{"formula": "MnTe2", "sg": "P-3m1", "case": "sheet, 2 layers", "xc": "HSEsol", "calculated VBM–CBM gap [eV]": 0.00}
{"formula": "LaTi3O7", "sg": "P21/m", "case": "Cl at the O position (site 5 of 7), 1/28 substitution", "xc": "WC", "remark": "doubtful: it includes the strain energy of another functional's geometry", "substitution energy [eV]": 3.89}
{"formula": "K3Cu2F7", "sg": "I4/mmm", "case": "neutral K vacancy (12-fold site), 24-atom cell, from the pure elements", "xc": "HSE06 hybrid DFT", "remark": "doubtful: it includes the strain energy of another functional's geometry", "ΔEf [eV]": 5.12}
{"formula": "In2Al2P3As", "sg": "P3m1", "case": "(11-20) surface, 10.1 Å slab", "xc": "mBEEF", "E_vac − E_CBM [eV]": 3.83}
{"formula": "Ag4Al7", "sg": "C2/m", "case": "(001) surface, 13.1 Å slab", "xc": "EAM (force field)", "surface energy [J/m2]": 1.13}
{"formula": "B2 TiRu", "case": "Nb at the Ru position, 1/16 substitution", "xc": "HSE06 hybrid DFT", "mean density of states in a window of roughly ±0.4 eV centred on EF [states/eV per atom]": 0.314}
{"formula": "ScTiO", "sg": "P4/nmm", "case": "Sn substituting for Ti, 1 in 8", "xc": "r2SCAN meta-GGA", "a-axis length [Å]": 3.143, "lattice parameter c [Å]": 8.188, "d_avg (doped site to nearest atom) [Å]": 2.750, "change in cell volume per atom [%]": 1.681}
{"formula": "CaY3Al8", "sg": "R3m", "case": "Ga at the Al position (site 3 of 4), 1/32 substitution", "xc": "PET-OMat-S (machine-learned potential)", "substitution energy [eV]": -0.11}
{"formula": "UPtAl", "sg": "P-62m", "case": "(10-10) surface, 5.9 Å slab", "xc": "DFT-LDA", "work function φ [eV]": 3.24}
{"formula": "Hf3Zr2CN4", "sg": "C2/m", "xc": "r2SCAN meta-GGA", "a-axis length [Å]": 5.610, "b [Å]": 3.237, "lattice parameter c [Å]": 13.34}
{"formula": "Hf3Te2", "sg": "I4/mmm", "case": "vanadium at the Hf position (10-fold site), 1/15 substitution", "xc": "HSE06+D3(BJ)", "substitution energy [eV]": 0.90}
{"formula": "HfVS2Se2", "sg": "Pm", "xc": "r2SCAN meta-GGA", "magnetization M [μ_B/atom]": 0.18}
{"formula": "LaCr2Si2C", "sg": "P4/mmm", "case": "neutral O in an interstitial position, 24-atom supercell", "xc": "HSE06 hybrid DFT", "remark": "doubtful: the cells may be in different spin or electronic states, so their differences needn't come from the stated change", "mean density of states in a window of roughly ±0.4 eV centred on EF [states/eV per atom]": 0.314}
{"formula": "Pd5Al6", "sg": "C2/m", "case": "neutral Pd vacancy (site 1 of 3), 33-atom cell, Al-rich", "xc": "r2SCAN+D3(BJ)-ATM", "ΔEf [eV]": 0.58}
{"formula": "ScMnGe", "sg": "P4/nmm", "case": "(100) surface, 9.5 Å film", "xc": "r2SCAN meta-GGA", "mean density of states in a window of roughly ±0.2 eV centred on EF [states/eV per atom]": 0.574, "spin polarisation of the electronic states near the Fermi level [%]": -4.89, "highest spin magnetic moment among all atomic sites [μB]": 3.500}
{"formula": "Sc4FeTe", "sg": "C2/c", "xc": "GGA-PBEsol", "compression modulus [GPa]": 58}
{"formula": "Fr2Tl3I5", "sg": "C2/m", "case": "(010) surface, 7.6 Å film", "xc": "r2SCAN meta-GGA", "ionisation energy [eV]": 4.93}
{"formula": "WMoAl2", "sg": "P4mm", "case": "(110) surface, 6.8 Å slab", "xc": "r2SCAN+rVV10", "work function φ [eV]": 4.67}
{"formula": "KICl2", "sg": "P63/mmc", "case": "(11-20) surface, 12.5 Å slab", "xc": "HSE06 hybrid DFT", "ionisation energy [eV]": 6.57}
{"formula": "BaMg2Ag4Zn", "sg": "R-3m", "case": "(11-20) surface, 11.5 Å film", "xc": "r2SCAN meta-GGA", "calculated VBM–CBM gap [eV]": 0.00}
{"formula": "CdO", "sg": "Pm-3n", "case": "(111) surface, 3.6 Å slab", "xc": "HSE06 hybrid DFT", "surface energy [J/m2]": 0.54, "measured": "CdO (Fm-3m): mean surface energy = 0.5 J/m² (rough surface enthalpy from heat of dissolution of powder, heat of solution calorimetry)"}
{"formula": "Mo2CuAl3", "sg": "P63/mmc", "xc": "HSE06 hybrid DFT", "calculated VBM–CBM gap [eV]": 0.00}
{"formula": "MgZr4Cu", "sg": "P4/mmm", "xc": "HSE06 hybrid DFT", "remark": "doubtful: it includes the strain energy of another functional's geometry", "E_form [eV/atom]": -0.06}
{"formula": "Ta5Ru6Pt", "sg": "Immm", "case": "(001) surface, 12.7 Å slab", "xc": "HSE06 hybrid DFT", "remark": "doubtful: it includes the strain energy of another functional's geometry", "surface energy [J/m2]": 3.04}
{"formula": "In4AlP3Sb2", "sg": "I-4m2", "case": "(100) surface, 6.4 Å slab", "xc": "r2SCAN+D3(BJ)-ATM", "ionisation energy [eV]": 4.81}
{"formula": "trirutile MgTa2O6", "case": "Au at the Mg position, 1/4 substitution", "xc": "r2SCAN meta-GGA", "net spin magnetisation per cell [μB]": 1, "highest spin magnetic moment among all atomic sites [μB]": 0.535}
{"formula": "TiRh4Al5", "sg": "P4/mmm", "case": "(110) surface, 8.3 Å slab", "xc": "HSE06 hybrid DFT", "calculated VBM–CBM gap [eV]": 0.00}
{"formula": "Ti2Ru3IrAl2", "sg": "P4/mmm", "xc": "r2SCAN meta-GGA", "mean density of states in a window of roughly ±0.4 eV centred on EF [states/eV per atom]": 0.310}
{"formula": "hexagonal diamond Si", "case": "Na on a lattice site, 1/36 substitution", "xc": "GGA-PBEsol", "remark": "doubtful: the moment doesn't fit the electron count, so bands are partly filled on this k-mesh", "calculated occupied-unoccupied gap [eV]": 0.000}
{"formula": "BaAg4As2", "sg": "P42/mnm", "xc": "r2SCAN+SOC", "mean density of states in a window of roughly ±0.4 eV centred on EF [states/eV per atom]": 0.194}
{"formula": "C11b Cr2Al", "sg": "I4/mmm", "case": "vanadium at the Cr position, 1/18 substitution", "xc": "optB88-vdW", "mean density of states in a window of roughly ±0.4 eV centred on EF [states/eV per atom]": 0.791}
{"formula": "NbVMn2", "sg": "P4/mmm", "xc": "r2SCAN meta-GGA", "mean density of states in a window of roughly ±0.2 eV centred on EF [states/eV per atom]": 0.319, "modulus of rigidity (Hill average) [GPa]": 109.9, "E_VRH [GPa]": 286.2, "elastic stiffness coefficient c11 [GPa]": 470.1, "elastic stiffness coefficient c12 [GPa]": 116.7, "elastic stiffness coefficient c13 [GPa]": 129.3}